First-principles data

Compound	System	Method	Remark	Bader charge on Zr in the core-hole state, including the charge of the hole [e]
hydroxylated m-ZrO2(-111) at a bridging OH coverage of 4.5 nm⁻²	surface Zr atom (bonded to 6 O, and to N of the adsorbate; 1.5 Å below the adsorbate-free surface's top heavy atom; one of 2 alike) beside intact adsorbed Sn(NMe2)4, coverage 0.75 per nm²	r2SCAN on r2SCAN+rVV10 geometries	a bond of the surface opens; less sure, as electrons probably drifted into a level that the hole pulls down	2.67